First-principles data

Q: What does HSE06+D3 give for a two-dimensional crystal of IScTe in Pmmn (3 ML)?
A: The IP is 5.64 eV.